First-principles data

According to one-shot HSE06 on r²SCAN+rVV10 orbitals and geometries, a substrate-free HfO₂ film 5 cation layers thick, cut parallel to the (101) plane of the tetragonal P42/nmc crystal (Miller indices referred to a 3.6 × 3.6 × 5.2 Å cell, 4 HF adsorbed per 45 Å² surface cell on each side) (remark: this method missed its lab check; it may have no barrier to the lower form; sensitive to the arrangement of H; only metastable; the k-mesh can miss a band edge) has an ionisation energy from the bulk band edge (face with the higher vacuum level) of 7.37 eV and an ionisation potential from the bulk valence band maximum at the lower-vacuum-level face of 7.31 eV.
According to r²SCAN+rVV10, a substrate-free ZrO₂ film 6 cation layers thick, cut parallel to the (001) plane of the tetragonal P42/nmc crystal (orientation given in the axes of a 3.6 × 3.6 × 5.2 Å cell, both faces clean) (remark: not checked against measurements; the k-mesh can miss a band edge) has an IP (average of both sides) of 7.60 eV, an E_vac − E_CBM averaged over both faces of 3.69 eV and a theoretical E_gap (counting any surface states) of 3.91 eV.
According to one-shot HSE06 on r²SCAN+rVV10 orbitals and geometries, a substrate-free Hf₀.₅Zr₀.₅O₂ film 8 cation layers thick, cut parallel to the (112) plane of the tetragonal P42/nmc crystal (indices based on a 3.6 × 3.6 × 5.2 Å unit cell, alternating Hf/Zr layers, 3 NH substituted for O per 37 Å² on each side) (remark: this method missed its lab check; sensitive to the arrangement of H; the k-mesh can miss a band edge) has an ionisation energy from the bulk band edge (mean of both faces) of 6.28 eV.
At the r²SCAN+rVV10 level, a free-standing (110) film of 5 cation layers cut from zinc blende (F-43m) GaN (orientation given in the axes of a 4.5 × 4.5 × 4.5 Å cell, both faces clean) (remark: not checked against measurements; the k-mesh can miss a band edge) shows an IP (average of both sides) of 5.97 eV, an E_vac − E_CBM averaged over both faces of 4.13 eV and a theoretical E_gap (counting any surface states) of 1.84 eV.